Simulation summary

DFT-PBEsol run on Ba3Be3As2PH3 in R3 finished: shear modulus (Hill average) = 45.64 GPa, Young's modulus (Hill average) = 109.3 GPa, highest zone-centre vibration of the computed cell = 1469 cm⁻¹, energy of mixing from BaBePH and BaBeAsH in the P3m1 structure = -0.135 meV/atom, Poisson's ratio (Hill average) = 0.198, longitudinal speed of sound in a polycrystal = 4.967 km/s
PET-OMAD-S+D3(BJ) (machine-learned potential) run on HfH2S2 in C2/m, no. 12 finished: shear modulus (Hill average) = 17.15 GPa, Young's modulus (Hill average) = 41.35 GPa, Poisson's ratio (Hill average) = 0.206
MEAM (force field) run on CoPt7 in Fm-3m, no. 225 finished: shear modulus (Hill average) = 69.89 GPa, Young's modulus (Hill average) = 192.9 GPa, elastic constant C11 = 333.6 GPa, elastic constant C12 = 236.5 GPa, elastic constant C44 = 89.23 GPa, highest zone-centre vibration of the computed cell = 198.3 cm⁻¹
MACE-MPA-0 (machine-learned potential) run on AgAl7 in R-3m, no. 166 finished: shear modulus (Hill average) = 27.70 GPa, Young's modulus (Hill average) = 74.94 GPa, elastic constant C11 = 121.4 GPa, elastic constant C12 = 66.01 GPa, elastic constant C13 = 66.44 GPa, elastic constant C33 = 122.3 GPa
PET-MAD-S 1.6 (machine-learned potential) run on Ir4BiSb3Se4 in R3, no. 146 finished: shear modulus (Hill average) = 73.89 GPa, Young's modulus (Hill average) = 183.5 GPa, highest zone-centre vibration of the computed cell = 224.5 cm⁻¹, energy of mixing from IrBiSe and IrSbSe in the P213 structure = 1.561 meV/atom, Poisson's ratio (Hill average) = 0.242, longitudinal speed of sound in a polycrystal = 4.412 km/s
MEAM (force field) run on CrNi5 in P4/mmm, no. 123 finished: shear modulus (Hill average) = 82.16 GPa, Young's modulus (Hill average) = 214.8 GPa, elastic constant C11 = 324.6 GPa, elastic constant C12 = 79.86 GPa, elastic constant C13 = 153.1 GPa, elastic constant C33 = 246.4 GPa
PET-OMat-S (machine-learned potential) run on Sr2Pb4TeSe5 in C2 finished: shear modulus (Hill average) = 22.05 GPa, Young's modulus (Hill average) = 56.28 GPa, highest zone-centre vibration of the computed cell = 139.0 cm⁻¹, energy of mixing from SrPb2Te3 and SrPb2Se3 in the Immm structure = 8.564 meV/atom, Poisson's ratio (Hill average) = 0.276, longitudinal speed of sound in a polycrystal = 3.263 km/s
MACE-MPA-0 (machine-learned potential) run on LuCuO2 in R-3m, no. 166 finished: shear modulus (Hill average) = 42.58 GPa, Young's modulus (Hill average) = 115.2 GPa, elastic constant C11 = 198.0 GPa, elastic constant C12 = 71.84 GPa, elastic constant C13 = 92.78 GPa, elastic constant C33 = 280.9 GPa
MACE-MPA-0 (machine-learned potential) run on IrIn2O6 in Pnnm, no. 58 finished: shear modulus (Hill average) = 30.24 GPa, Young's modulus (Hill average) = 80.81 GPa, Poisson's ratio (Hill average) = 0.336, longitudinal speed of sound in a polycrystal = 4.200 km/s, transverse speed of sound in a polycrystal = 2.087 km/s, elastic Debye temperature = 291.0 K
EAM (force field) run on Ti2AgAl3 in Cmmm (remark: doubtful: it relaxed to a cell whose proportions differ from the given one's by over 8%) finished: shear modulus (Hill average) = 20.73 GPa, Young's modulus (Hill average) = 56.58 GPa, Poisson's ratio (Hill average) = 0.364, longitudinal speed of sound in a polycrystal = 4.635 km/s, transverse speed of sound in a polycrystal = 2.141 km/s, elastic Debye temperature = 277.1 K
r2SCAN+D3(BJ) run on Bi2SSe2 in Cm finished: shear modulus (Hill average) = 20.73 GPa, Young's modulus (Hill average) = 51.70 GPa, Poisson's ratio (Hill average) = 0.247
PET-MAD-S 1.6 (machine-learned potential) run on Sc4Ir2Pt in R-3m, no. 166 finished: shear modulus (Hill average) = 48.68 GPa, Young's modulus (Hill average) = 128.9 GPa, elastic constant C11 = 185.2 GPa, elastic constant C12 = 92.59 GPa, elastic constant C13 = 93.44 GPa, elastic constant C33 = 169.2 GPa
rev-vdW-DF2 run on Rb3K2LiBi2 in R-3m finished: shear modulus (Hill average) = 5.23 GPa, Young's modulus (Hill average) = 13.57 GPa, elastic constant C11 = 24.16 GPa, elastic constant C12 = 8.35 GPa, elastic constant C13 = 2.11 GPa, elastic constant C33 = 26.53 GPa
PET-MAD-S 1.6 (machine-learned potential) run on Ba4SbAsH2 in Imma finished: shear modulus (Hill average) = 19.06 GPa, Young's modulus (Hill average) = 47.91 GPa, highest zone-centre vibration of the computed cell = 918.9 cm⁻¹, energy of mixing from Ba2SbH and Ba2AsH in the P4/nmm structure = 8.453 meV/atom, Poisson's ratio (Hill average) = 0.257, longitudinal speed of sound in a polycrystal = 3.384 km/s
DFT-HSE06 run on Na3Ag2AuC6 in C2/m, no. 12 finished: shear modulus (Hill average) = 20.17 GPa, Young's modulus (Hill average) = 51.85 GPa, energy of mixing from NaAgC2 and NaAuC2 in the P4/mmm structure = -2.089 meV/atom, Poisson's ratio (Hill average) = 0.285, longitudinal speed of sound in a polycrystal = 4.071 km/s, transverse speed of sound in a polycrystal = 2.232 km/s
EAM (force field) run on Au3Ag7 in C2/m, no. 12 finished: shear modulus (Hill average) = 34.22 GPa, Young's modulus (Hill average) = 93.53 GPa, Poisson's ratio (Hill average) = 0.366, longitudinal speed of sound in a polycrystal = 3.495 km/s, transverse speed of sound in a polycrystal = 1.604 km/s, elastic Debye temperature = 210.1 K
PET-OMat-S (machine-learned potential) run on CuAuB2S4 in P1 finished: shear modulus (Hill average) = 29.21 GPa, Young's modulus (Hill average) = 74.30 GPa, highest zone-centre vibration of the computed cell = 839.0 cm⁻¹, energy of mixing from CuBS2 and AuBS2 in the P21 structure = 9.782 meV/atom, Poisson's ratio (Hill average) = 0.272, longitudinal speed of sound in a polycrystal = 4.334 km/s
PET-OMat-S (machine-learned potential) run on La2Cu5PdAl in Cm, no. 8 finished: shear modulus (Hill average) = 18.38 GPa, Young's modulus (Hill average) = 51.26 GPa, highest zone-centre vibration of the computed cell = 263.9 cm⁻¹, Poisson's ratio (Hill average) = 0.395, longitudinal speed of sound in a polycrystal = 3.755 km/s, transverse speed of sound in a polycrystal = 1.567 km/s
PET-OMAD-S+D3(BJ) (machine-learned potential) run on Sb2SeTe2 in P-1, no. 2 finished: shear modulus (Hill average) = 20.84 GPa, Young's modulus (Hill average) = 54.63 GPa, Poisson's ratio (Hill average) = 0.311
MACE-MPA-0 (machine-learned potential) run on Al3InGe4O14 in R-3m finished: shear modulus (Hill average) = 59.38 GPa, Young's modulus (Hill average) = 161.8 GPa, highest zone-centre vibration of the computed cell = 890.1 cm⁻¹, Poisson's ratio (Hill average) = 0.362, longitudinal speed of sound in a polycrystal = 7.094 km/s, transverse speed of sound in a polycrystal = 3.299 km/s
PET-OMAD-S+D3(BJ) (machine-learned potential) run on Mo2SSe2Te in Cm, no. 8 finished: shear modulus (Hill average) = 42.30 GPa, Young's modulus (Hill average) = 105.4 GPa, Poisson's ratio (Hill average) = 0.245
PET-OMat-S (machine-learned potential) run on Ba2SrSn2Sb4 in C2/m finished: shear modulus (Hill average) = 7.50 GPa, Young's modulus (Hill average) = 20.34 GPa, Poisson's ratio (Hill average) = 0.356, longitudinal speed of sound in a polycrystal = 2.472 km/s, transverse speed of sound in a polycrystal = 1.170 km/s, elastic Debye temperature = 118.1 K
PET-OMAD-S (machine-learned potential) run on SrYPb6 in Fm-3m, no. 225 finished: shear modulus (Hill average) = 17.10 GPa, Young's modulus (Hill average) = 45.59 GPa, highest zone-centre vibration of the computed cell = 129.9 cm⁻¹, energy of mixing from YPb3 and SrPb3 in the Pm-3m structure = -4.261 meV/atom, Poisson's ratio (Hill average) = 0.333, longitudinal speed of sound in a polycrystal = 2.591 km/s
SevenNet-0 (machine-learned potential) run on Ba3ScTi2O9 in P-3m1 finished: shear modulus (Hill average) = 76.27 GPa, Young's modulus (Hill average) = 193.2 GPa, elastic constant C11 = 248.7 GPa, elastic constant C12 = 89.87 GPa, elastic constant C13 = 80.70 GPa, elastic constant C33 = 242.6 GPa